formula; space group; theory; long-wavelength refractive index; ε∞; real part of the complex refractive index at 589 nm; long-wavelength Δn; birefringence (λ = 589 nm); threshold energy for direct absorption of 1 per micrometer [eV]
monoclinic NaSrCrO₄; P2₁/m, No. 11; r²SCAN+U shifted to the HSE06 gap; 1.84; 3.37; 1.89; 0.136; 0.155; 2.53